Calculated properties

Formula  Space group  System  Method  Remark  Result  measured
MnAl2O4 spinel  Fd-3m  -  GGA-PBE  -  computed max. energy gap near E_F 2.515 eV; computed E_gap (HOMO-LUMO) 2.515 eV  -
hexagonal ZrTi3B8  P6/mmm  -  r²SCAN  -  computed bandgap 0.00 eV  -
SnPb2Si3Ge6  P31m  neutral Pb vacancy, 36-atom cell  r²SCAN  doubtful  cell spin magnetic moment 0.250 μ_B; max. atomic spin moment m_s 0.035 μ_B  -
HfTi7Si8  Pm  neutral H interstitial, 32-atom cell  r²SCAN  -  max. displacement of host atoms 0.060 Å  -
anatase HfO2  I4_1/amd  neutral point defect V_O, 30-atom cell, Hf-rich  r²SCAN  -  formation energy E_f 1.31 eV  -
hexagonal SnO2  P6_3mc  2D form, 5 layers  DFT-LDA  -  electron band mass 0.26 m0  -
rhombohedral Ti5Nb2C3N4  R3m  -  GGA-PBE  -  E_form -1.22 eV/atom  -
Sb4P3I3  -  sheet  GGA-PBEsol  -  computed bandgap 0.60 eV  -
trigonal InAlN2  P3m1  neutral point defect N_i, under +1.5% of biaxial strain in the (0001) plane (on the ordered crystal's own axes), 36-atom cell  HSE03  doubtful  computed max. energy gap near E_F 0.556 eV  Al0.5In0.5N (alloy, wurtzite, P63mc): optical gap = 2.56 eV (film, sputtered on sapphire, degenerate n-type 10^20-10^21 cm-3, Burstein-Moss shifted)
L10 CoNi(110) surface  -  3.4 Å film  DFT-LDA  -  work function φ 4.74 eV  -
CO2  -  (0001) thin film, about 8 Å thick, with S for the outermost O  GGA-PBEsol  doubtful  electron affinity (EA) 3.61 eV  -
tetragonal Li2CdGeSe4  I-42m  point defect Zn_Cd, 1 in 5  r2SCAN+D3(BJ)-ATM  -  substitution energy E_sub -0.01 eV  -